DFT results

We ran DFT-r2SCAN on Ni-site Ag in amorphous Ni50Zr50 (mean value over the sites sampled) (remark: not checked against measurements; a learned potential made the glass; only 1 site gave a value; sites were chosen for an easy hop of the host's atom) and found that its binding energy with an adjacent nickel vacancy, positive when binding is favorable is -0.12 eV and its vacancy exchange barrier with a neighboring Ni vacancy is 0.26 eV.